| Formula | Symmetry | System | Functional | Remark | Electron affinity (EA) [eV] |
|---|---|---|---|---|---|
| Sc2BiSbTe6 | Pm | sheet, 2 layers | DFT-LDA | doubtful | 3.76 |
| BaCuMnSe3(110) | Cmcm | t_film = 7.6 Å | hybrid DFT (HSE06) | doubtful | 4.25 |
| MgZn2S3(100) | Cmc21 | t_film = 11.6 Å | TASK | - | 2.14 |
| Bi2Sb4SeTe8 | Cm | sheet, 1 layer | r²SCAN+D3(BJ) | doubtful | 4.20 |